{"formula": "AlIr2La2", "sg": "C2/c, monoclinic", "xc": "DFT-r2SCAN", "absorptive part of the interband relative permittivity at 0.5 eV": 77, "absorptive part of the interband relative permittivity at 0.75 eV": 49, "absorptive part of the interband relative permittivity at 1 eV": 37, "absorptive part of the interband relative permittivity at 1.25 eV": 29, "absorptive part of the interband relative permittivity at 1.5 eV": 25, "absorptive part of the interband relative permittivity at 2 eV": 17}